Computed values

Au(001) on top of Pb-terminated PbTiO3(100) | r2SCAN+rVV10 | spacing 2.65 Å